Simulation summary

| Crystal | Symmetry | Method | Result |
|---|---|---|---|
| Hf₂O(AsO₄)₂ | C2/m, monoclinic | r²SCAN | shear modulus 45 GPa; Young's modulus 115 GPa |
| Ca₂AlCrO₅ | Ima2, orthorhombic | r²SCAN+U | net magnetic moment 0.00 μB per atom |
| FeCo₄Al₃ | Im3̄m, cubic | r²SCAN, at 300 K with vibrations | volume at 300 K with vibrations by r2SCAN 11.41 Å³ per atom |
| CaZnTeSe | R3m, rhombohedral | r²SCAN+rVV10 | calculated band gap 1.94 eV |